Calculated properties

- monoclinic NbTaV₂O₈ (space group Pm, no. 6): DFT (PBE) magnetic moment 0.33 Bohr magnetons per atom